PBEsol on r2SCAN geometries run on Bi-for-Ta substitution in amorphous Ta75Si25, sample mean, one value per site (remark: not checked against measurements; a learned potential made the glass; only 1 site gave a value; sites were chosen for an easy hop of the host's atom) finished: barrier to hop into a neighbouring Ta vacancy = 0.15 eV, activation energy of the vacancy hop relative to Ta's own (barrier difference less binding) = -0.95 eV
RPBE on r2SCAN geometries run on Y-for-Ta substitution in amorphous Ta50N32O18, sample mean, one value per site (remark: not checked against measurements; a learned potential made the glass; sites were chosen for an easy hop of the host's atom) finished: barrier to hop into a neighbouring Ta vacancy = 0.42 eV
PBEsol on r2SCAN geometries run on K-for-Ta substitution in amorphous Ta50N32O18, sample mean, one value per site (remark: not checked against measurements; a learned potential made the glass; only 1 site gave a value; sites were chosen for an easy hop of the host's atom) finished: barrier to hop into a neighbouring Ta vacancy = 0.07 eV